DFT results

pair of neutral Y and Xe atoms in vacuum, lowest electronic state found, head-on collision, by centre-of-mass energy
functional: scalar-relativistic CCSD(T)
remark: not checked against measurements
distance of closest approach (at 1 eV): 2.690 Å
distance of closest approach (at 3 eV): 2.358 Å
distance of closest approach (at 30 eV): 1.654 Å
distance of closest approach (at 100 eV): 1.290 Å
distance of closest approach (at 300 eV): 0.978 Å
distance of closest approach (at 1000 eV): 0.708 Å

clean germanium (001) surface with a 2×1 reconstruction, reaction Pb (adatom) + Ge (top layer) → Pb (top layer) + Ge (adatom) (incorporation of an adatom), 2.56 nm² cell
functional: r²SCAN+rVV10
remark: not checked against measurements
incorporation energy (negative if favourable): 0.20 eV

amorphous InGaZnO4 of low density (5.53 g/cm³), O atom (bonded to 2 In and 2 Zn at 1.99 to 2.16 Å), defect-free, quenched sample 4
functional: r²SCAN with semicore states
remark: such values missed their lab check; a learned potential made the glass
quadrupole coupling C_Q of ¹⁷O: -1.85 MHz

polar o-phase (Pca21) HfO2 (101) film with 8 layers of metal ions and vacuum on both sides, polar axis c, with 2 × (OH⁻ added on the positive face and H⁺ added on the negative face) per 36 Å² cell
functional: r²SCAN on r²SCAN+rVV10 geometries
remark: not checked against measurements; sensitive to the arrangement of H
vacuum level at the polarization's positive face minus that at its negative face: 0.00 eV

gas-phase reaction SiH2(NMe2)2 + NH3 → SiH(NH2)(NMe2)2 + H2
functional: transition-state theory on ωB97M(2)//PBE0-D3(BJ)
remark: not checked against measurements; the barrier from the reactants' complex may be much higher
log10 of the rate per molecule in s⁻¹ under 100 Pa of the co-reactant (200 °C): -14.8
log10 of the rate per molecule in s⁻¹ under 100 Pa of the co-reactant (300 °C): -11.9
log10 of the rate per molecule in s⁻¹ under 100 Pa of the co-reactant (400 °C): -9.9

methylated a-SiO2 (SiOCH model) with 2.8 Si-CH3 and 1.4 OH per nm², H2 adsorbed on a full inhibitor layer of bis(dimethylamino)dimethylsilane (bound by SiMe2(NMe2)2 + H* → SiC4H12N* + C2H7N; 0.7 per nm²), 1.45 nm² cell
functional: transition-state theory on optB88-vdW//r²SCAN+rVV10
remark: r2SCAN+rVV10 missed its lab check on layers' densities and losses; one patch of a glass that a learned potential made; the slab may have a lower form
log10 of the rate constant of molecular desorption in s⁻¹ (150 °C): 12.5
log10 of the rate constant of molecular desorption in s⁻¹ (250 °C): 12.5
log10 of the rate constant of molecular desorption in s⁻¹ (350 °C): 12.5
log10 of the rate constant of molecular desorption in s⁻¹ (450 °C): 12.5

gas-phase ion-pair formation e⁻ + AlMe2(PH3) → AlMe2⁻ + PH3⁺ + e⁻
functional: r²SCAN-D4//ωB97X-D3(BJ)
remark: not checked against measurements
thermochemical threshold energy at 0 K: 9.47 eV

interstitial H in amorphous In-Ga-Zn oxide (In:Ga:Zn = 2:2:1), 168-atom sample no. 4, Fermi level at the conduction band minimum, against ½H2
functional: HSE06 (relaxed in HSE06)
remark: a learned potential made the glass; not checked against measurements; includes a lasting rearrangement of the glass
formation energy at the most stable site (charge -1, as a hydroxyl beside two trapped electrons): -0.77 eV

MgCp2 adsorbed on bare AlN(10-10), coverage 1.08 per nm², intact
functional: RPBE-D3//r²SCAN+rVV10
remark: not checked against measurements; partly dissociated, with a bond stretched by over 18%
adsorption energy (negative if bound): -3.38 eV

a single Cu adatom on Ta(110) with Co in a quarter of its top layer
functional: DFT-PBEsol
remark: the added element's arrangement is assumed
distance to the nearest Co atom (at its lowest site): 2.35 Å
height above the clean surface's outermost atom (at its lowest site): 1.54 Å
Bader charge (at its lowest site): -0.38 e
magnitude of its Hirshfeld spin moment (at its lowest site): 0.00 μB

HF adsorbate on (021)-oriented C49 TiSi2 terminated by its Si plane (lattice constants a < c < b)
functional: r²SCAN+rVV10//rev-vdW-DF2
remark: the same calculation in rev-vdW-DF2 missed its lab check
adsorption energy (negative if bound): -0.26 eV

HfZrO4 (HZO) [P-1], gadolinium replacing hafnium, an ordered alloy
functional: DFT (r2SCAN)
remark: this charge state isn't settled
distance from the Gd atom to its nearest neighbour, O (charge +1): 2.19 Å
displacement of the Gd atom from the lattice site (charge +1): 0.16 Å

an extra Cu atom in amorphous HfSiO4, mean over cells' lowest sites
functional: DFT (r2SCAN)
remark: not checked against measurements; a learned potential made the glass
transition level above valence band (+2/+1): 1.21 eV

gas-phase dissociation AuMe3(PMe3) → AuMe2(PMe3) + CH3
functional: PBE0-D3(BJ)//ωB97X-D3(BJ)
remark: not checked against measurements
bond dissociation energy at 0 K: 2.41 eV

bare Mo(110) slab, intact adsorbed WF6, coverage 0.89 per nm²
functional: r²SCAN on r²SCAN+rVV10 geometries
remark: partly dissociated, with a bond stretched by over 18%; at best metastable, as a reacted form is lower
work function with the adsorbate: 5.42 eV

BN (boron nitride) [F-43m], hydrogen interstitial paired with the hydrogen interstitial, in its lowest form at each charge
functional: hybrid DFT (HSE06)
remark: the pair may not be bound; not checked against measurements
transition level above valence band (+2/0): 1.95 eV
pressure coefficient of the transition level's height above the valence band (+2/0): -2 meV/GPa
pressure coefficient of the transition level's depth below the conduction band (+2/0): 5 meV/GPa

CH3N adsorbed on Si-terminated tetragonal MoSi2(112)
functional: rev-vdW-DF2
net Bader charge on the adsorbate: -1.41 e
work function change on adsorption (one adsorbate per 1.24 nm²): -0.32 eV
highest harmonic wavenumber of the adsorbate: 3001 cm-1

a-In–Ga–Zn–O with cation ratio In:Ga:Zn = 5:1:6, Ga atom (bonded to 4 O; 3.40 Å from the defect) at interstitial H (charge +1; as a hydroxyl; nearest metals Zn at 2.5 Å, Zn at 2.6 Å, In at 2.6 Å, In at 2.6 Å and In at 2.8 Å)
functional: DFT (r2SCAN)
remark: such values missed their lab check; a learned potential made the glass
quadrupole coupling C_Q of ⁷¹Ga: 22.9 MHz
field-gradient asymmetry η: 0.27

Ru(0001), with a full layer of H in fcc hollows, surface Ru atom (bonded to 2 H and 9 Ru, and to C of the adsorbate; 0.2 Å above the adsorbate-free surface's top heavy atom) beside reacted CF2 (turned into CHF2 (with H from the slab, on Ru)), coverage 0.99 per nm²
functional: r²SCAN ΔSCF on r²SCAN+rVV10 geometries
remark: its lab check passed, but had no case like this; other products may be lower
core-level Ru 3d5/2 binding energy (from the Fermi level, calibrated to one measured line): 279.88 eV
core-level Ru 3d5/2 binding-energy shift (relative to the substrate's own line): -0.11 eV
initial-state part of the Ru 3d5/2 shift (relative to the substrate's own line): -0.18 eV
final-state (screening) part of the Ru 3d5/2 shift (relative to the substrate's own line): 0.07 eV

Cl/Si0.5Ge0.5(100)-(2×1) (one Cl per dimer atom) + 19.6 O(ads) per nm², 1.23 nm² cell
functional: RPBE//r²SCAN+rVV10
remark: a rebuilt layer, which a real surface needn't reach; one random arrangement of the alloy; r2SCAN+rVV10 missed its lab check on level shifts
shift of the vacuum level from the unmodified surface (against the potential deep in the slab): -0.45 eV

cleavage of hydrogen from surface-bound CH3CHCHC, with CH2CHCHC and H both staying adsorbed, on CoSi2(111) terminated by silicon
functional: harmonic transition-state theory on rev-vdW-DF2
remark: this method missed its lab check on barriers
log10 of the forward rate constant in s⁻¹ (200 °C): 2.1
log10 of the forward rate constant in s⁻¹ (300 °C): 4.1
log10 of the forward rate constant in s⁻¹ (400 °C): 5.5
log10 of the backward rate constant in s⁻¹ (300 °C, per site at unit coverages): 6.1

gas-phase dissociative electron attachment e⁻ + Rh(NMe2) → Rh⁻ + NMe2
functional: r²SCAN-D4//ωB97X-D3(BJ)
remark: not checked against measurements; an atom's spin-orbit lowering may be too small
thermochemical threshold energy at 0 K: 1.24 eV

O vacancy with added F near the amorphous HfO2/amorphous InGaZn4O7 interface, 0.1 Å into the amorphous InGaZn4O7 from interface 2
functional: hybrid DFT (HSE06)
remark: one site in one model; a lower structure may be missing; not checked against measurements
binding energy (positive if bound) relative to a free F atom (Fermi level at the VBM of amorphous InGaZn4O7): 2.60 eV
binding energy (positive if bound) relative to a free F atom (Fermi level at mid-gap of amorphous InGaZn4O7): 3.84 eV
binding energy (positive if bound) relative to a free F atom (Fermi level at the CBM of amorphous InGaZn4O7): 5.07 eV

single In interstitial in amorphous sp² BN, charge +1, Fermi level at mid-gap, mean over cells' lowest sites
functional: DFT (r2SCAN)
remark: not checked against measurements; the glass is a bond-switching model; the glass settled further in some cells
solution energy (against bulk In): 0.40 eV
solution energy (against a free In atom): -2.00 eV

Ti at the Ru(0001)/Ta-terminated WC-type TaN(0001) coincidence interface, substituting on the most compressed Ru site, one solute atom per 1.01 nm², matched at 16:13 surface cells, rotated by 13.9°, TaN strained by 2.2% and 2.2%
functional: DFT (r2SCAN)
remark: not checked against measurements; an idealized interface, with no sites tried inside the TaN
segregation energy from a substitutional site in bulk Ru (negative if bound): 0.04 eV

a-In–Ga–Zn–O with cation ratio In:Ga:Zn = 1:3:6, O atom (bonded to 1 In, 1 Ga and 1 Zn; 3.09 Å from the defect) at an O vacancy (charge 0; the missing O was bonded to 1 In, 1 Ga and 2 Zn; nearest metals Ga at 1.7 Å, Zn at 1.7 Å, Zn at 1.9 Å, In at 2.8 Å and Ga at 3.5 Å)
functional: DFT (r2SCAN)
remark: not checked against measurements; a learned potential made the glass; with the core hole its sign may differ
initial-state O 1s binding-energy shift (relative to its element's mean in the defect-free film): -0.19 eV
initial-state O 1s binding-energy shift (relative to the same atom without the defect): -0.17 eV

NH adsorbate layer on the N termination of ε-TaN(10-11), 1.12 nm² cell
functional: rev-vdW-DF2
remark: the surface itself rearranges; lies above a mixture of thinner and denser layers in rev-vdW-DF2
work function (10.7 per nm²): 3.81 eV
mean Bader charge per adsorbate (10.7 per nm²): -0.79 e

a-Ga-Zn-O (cation ratio Ga:Zn = 5:1), Ga atom (neighbours O at 1.85, 1.91 and 1.92 Å; nearest metal Zn at 2.86 Å; 1.63 Å from the defect) with the most spin in its sphere at an O vacancy (charge +1; the missing O was bonded to 3 Ga; nearest metals Ga at 1.6 Å, Ga at 2.7 Å, Ga at 2.8 Å, Ga at 3.1 Å and Ga at 3.4 Å)
functional: DFT (r2SCAN)
remark: a learned potential made the glass; this form is never the stable one in HSE06
net s spin on the atom (in its PAW sphere): 0.201 electrons
net p spin on the atom (in its PAW sphere): 0.137 electrons
net d spin on the atom (in its PAW sphere): -0.003 electrons

a-In-Zn-O (cation ratio In:Zn = 1:1), O atom (of a hydroxyl; neighbours In at 2.19 Å (which has 5 O), In at 2.48 Å (6 O), In at 2.56 Å (6 O); H at 0.969 Å; 0.97 Å from the defect) at interstitial H (charge +1; as a hydroxyl; nearest metals Zn at 2.3 Å, Zn at 2.5 Å, In at 2.6 Å, Zn at 2.9 Å and In at 2.9 Å)
functional: HSE06 ΔSCF on r²SCAN geometries
remark: a learned potential made the glass; without the cell's charged background, about 0.2 eV higher per unit of positive charge
core-level O 1s binding-energy shift (relative to its element's mean in the defect-free film): 1.72 eV

pair of neutral S and Ga atoms in vacuum, lowest electronic state found, relative to the separate atoms
functional: scalar-relativistic r²SCAN
remark: not checked against measurements
interaction energy (1.8 Å apart): -2.937 eV
interaction energy (2 Å apart): -3.818 eV

an isolated pair of neutral Ca and Os atoms, lowest electronic state found, head-on collision, by centre-of-mass energy
functional: scalar-relativistic MP2
remark: not checked against measurements; lacks spin-orbit coupling, which matters here; far from CCSD(T), as second order isn't enough
distance of closest approach (at 3 eV): 1.698 Å
distance of closest approach (at 10 eV): 1.502 Å
distance of closest approach (at 30 eV): 1.307 Å

wurtzite Al0.75Sc0.25N with B on 8.33% of the cation sites, (0001) film at +3% biaxial strain, one quasi-random Al32Sc12B4N48 cell, uniform polarization reversal through the layered hexagonal structure
functional: DFT (r2SCAN)
remark: not checked against measurements
switching barrier: 127.3 meV per formula unit
energy of the reversed state relative to the start, with the dopants left in place: 13.9 meV per formula unit